## hexagonal Au2GaAlO4 in P-6m2, #187
r2SCAN+D4 results
electron effective mass: 0.55 m₀

## tetragonal BaAl2S4 in I422, #97
GGA-PBEsol results
Voigt–Reuss–Hill shear modulus: 21.21 GPa
E_Hill: 53.31 GPa
elastic constant C11: 59.16 GPa
elastic constant C12: 18.88 GPa
elastic constant C13: 19.13 GPa

## tetragonal InGa2P2As in I-4m2, #119, (001) biaxial strain, ε = +1.2%
r²SCAN results
mean atomic volume: 23 Å^3/atom

## HfZr3N in Pm-3m
TM results
mean atomic volume: 19 Å^3/atom

## tetragonal Ba2TiS2Te2 in I4/mmm, #139
r2SCAN-L results
N(E) within ~0.2 eV of EF: 0.170 states/eV per atom

## tetragonal Ba2RuRhSi2 in P-4m2, #115
PET-MAD-S 1.6 (machine-learned potential) results
lowest q = 0 optical phonon frequency ν_opt (minus sign if imaginary): 69.98 cm⁻¹

## rhombohedral YGaO3 in R-3c, #167, keeping the LaGaO3 lattice
r²SCAN results
remark: without LO-TO splitting
highest optical phonon frequency at Γ: 643 cm⁻¹

## rhombohedral Mg4SnSe2Te3 in R3m, #160, (0001) biaxial strain, ε = +2%
HISS+SOC results
theoretical smallest valence-to-conduction band gap at the same k-point: 1.594 eV
strain energy per atom: 6.262 meV atom⁻¹
half-trace of the in-plane stress tensor (compression negative): 1.953 GPa

## half-Heusler TiCoSb in F-43m, -3% uniaxial strain along [110]
r²SCAN results
mean atomic volume: 16 Å^3/atom

## tetragonal MgZr2Ga in P4/mmm, #123
PET-MAD-S 1.6 (machine-learned potential) results
elastic constant C44: 72.71 GPa
Poisson's ratio (Voigt–Reuss–Hill average): 0.272
longitudinal sound velocity vl (polycrystalline): 4.952 km/s
isotropic aggregate VS: 2.770 km/s
ΘD (elastic): 338.3 K

## trigonal Ge2SSeTe2 in P3m1, #156
vdW-DF-cx results
mean atomic volume: 25 Å^3/atom

## tetragonal TaPt2Al in P4/mmm, #123
vdW-DF3-opt1 results
remark: without LO-TO splitting
highest optical phonon frequency at Γ: 307 cm⁻¹

## tetragonal Mg2Cd2ZnSe5 in I-4m2, #119
PET-MAD-S 1.6 (machine-learned potential) results
remark: without LO-TO splitting
highest optical phonon frequency at Γ: 328 cm⁻¹

## tetragonal LiBiW2O8 in I-4, #82
r²SCAN results
lowest q = 0 optical phonon frequency ν_opt (minus sign if imaginary): -104.8 cm⁻¹
average electronic part of the relative permittivity: 4.591
orientationally averaged refractive index in the long-wavelength limit: 2.143
birefringence (ne − no): -0.063

## tetragonal Co3GaAl2 in P4/mmm, #123
HSEsol results
remark: without LO-TO splitting
highest optical phonon frequency at Γ: 445 cm⁻¹

## orthorhombic Sr4NiPtCu2P4 in Imm2, #44
GAM results
heat of formation: -0.5 eV atom⁻¹

## LaIrCo2 in C2/m
optPBE-vdW results
N(E) within ~0.2 eV of EF: 1.112 states/eV per atom
Fermi-surface average of vF: 2.098 10⁵ m/s
electron spin polarization in an energy window around EF: -66.15 %
largest on-site spin moment: 0.890 Bohr magnetons

## Pd9AlIn2 in Immm, +0.8% biaxial strain in the (001) plane
HSEsol results
N(E) within ~0.4 eV of EF: 0.281 states/eV per atom
strain energy per atom: 1.224 meV atom⁻¹
half-trace of the in-plane stress tensor (compression negative): 1.478 GPa

## zinc-blende CoN, at 6 GPa
AM05 results
mean atomic volume: 9 Å^3/atom

## rhombohedral ordered Ga0.4Sc0.6N in R3m, #160
GGA-PBEsol results
total (electronic + ionic) dielectric constant: 13

## tetragonal AgZn2InS4 in I-42m, #121
HISS results
mean atomic volume: 22 Å^3/atom

## orthorhombic Na2TlCl3 in Immm, #71
MACE-MPA-0 (machine-learned potential) results
Voigt–Reuss–Hill shear modulus: 7.85 GPa
E_Hill: 20.83 GPa
Poisson's ratio (Voigt–Reuss–Hill average): 0.326
longitudinal sound velocity vl (polycrystalline): 2.932 km/s
isotropic aggregate VS: 1.490 km/s
ΘD (elastic): 163.9 K

## monoclinic KGaGeSe2S2 in C2, #5
r²SCAN results
heat of formation: -0.8 eV atom⁻¹

## tetragonal AuPd4 in I4/mmm, #139
LDA results
lowest q = 0 optical phonon frequency ν_opt (minus sign if imaginary): 108.9 cm⁻¹